Simulation summary

* cubic argentous oxide, (1 1 1) slab, 5.4 Å thick film: BLYP (remark: doubtful: it includes the strain energy of another functional's geometry) surface energy σ 0.3 J/m^2